Computed values

crystal, system, theory, remark, "core-level Cu 2p3/2 binding energy (from the Fermi level, calibrated to one measured line) [eV]", core-level Cu 2p3/2 binding-energy shift (relative to the substrate's own line) [eV]
Cu(110) (clean surface), "surface Cu atom (bonded to 7 Cu, and to C and Al of the adsorbate; 0.1 Å above the adsorbate-free surface's top heavy atom; one of 2 alike) beside the adsorbed product of the step AlMe3 → AlMe2* + Me*, 0.93 nm⁻² coverage", PBEsol ΔSCF on r2SCAN+rVV10 geometries, "its lab check passed, but had no case like this; the product may have lower forms", 932.75, -0.06